Calculated properties

CuMnS₂ in Cm, no. 8
functional: r2SCAN
largest atomic moment: 3.84 μB
magnetisation: 0.67 T
size of the spin polarisation at Fermi level: 100 %
lead of parallel spins over the best other order: 13 meV per magnetic atom

AgHgCdTe₃ in C2/m, no. 12, (010) surface
functional: r2SCAN+rVV10
surface energy: 0.31 J/m²

NbFe₁₀Co₁₆Ni₈Ga₁₃ in Pmm2, no. 25, (001) surface
functional: r2SCAN
remark: on the NbNi4Ga3 side of (001), N next to Nb, H to Nb and Ni
barrier to splitting adsorbed NH3 in r2SCAN: 0.97 eV
transition-state energy for splitting NH3 in r2SCAN: -0.32 eV

double perovskite Ca₃WO₆
functional: HSEsol
calculated least direct gap: 4.96 eV
density: 5.30 g/cm³
energy above competing phases: 14 meV/atom